First-principles data

At the r²SCAN+rVV10 level, GaN(10-10) slab, initially bare, with H surface coverage of 8.1 atoms per square nanometre (0.99 nm² cell) (remark: from a provisional projection) shows a mean ICOHP of the intact N–Ga back bonds before modification, for surface N bonded to 1 H of the added atoms of -7.05 eV and an ICOHP_avg,after of retained N–Ga back bonds for surface N coordinated by 1 added H of -5.51 eV.